Computed values

Zn4SO3 in Pm-3m
functional: r²SCAN
remark: doubtful: it includes the strain energy of another functional's geometry
alloy formation enthalpy from the Fm-3m parent compounds ZnO and ZnS: 201.0 meV atom⁻¹

Cr3Ga in Pm-3n
functional: PW91
density of electronic states g(E) within roughly 0.4 eV on either side of the Fermi level: 0.660 states/eV per atom

MoNiSi in F-43m, (110) surface, 9.9 Å film
functional: GGA-PBE
vacuum work function: 4.76 eV

AuCd in R-3m, (11-20) surface, 6.0 Å film
functional: optB88-vdW
remark: doubtful: it includes the strain energy of another functional's geometry
surface energy per unit area: 0.75 J/m2

B2 CoAl
functional: GGA-PBE
unit-cell edge length a: 2.851 Å
crystal density: 6.155 g/cc
average nearest-neighbor distance ⟨dNN⟩: 2.469 Å
smallest interatomic separation: 2.469 Å
expt.: a = 2.857 Å (CsCl type), density = 6.04 g/cm³

Heusler TiCo2Sn in Fm-3m
functional: r²SCAN
unit-cell edge length a: 6.060 Å
expt.: a = 6.077 Å (Heusler)

Ge3C in P3m1, neutral germanium vacancy (V_Ge) (site 2 of 6), 32-atom cell
functional: DFT-LDA
density of electronic states g(E) within roughly 0.4 eV on either side of the Fermi level: 0.191 states/eV per atom

WMoN2 in P63/mmc
functional: GGA-PBE
unit-cell edge length a: 2.863 Å
unit-cell parameter c: 11.48 Å